According to rev-vdW-DF2, cyclo-CCHCHCHCH adsorbed on Ru(10-15) has a shortest interfacial C–Ru bond, adsorbate C to surface Ru of 2.02 Å, a longest C-C bond length in the adsorbate of 1.47 Å and a C–H bond distance in the adsorbate of 1.09 Å.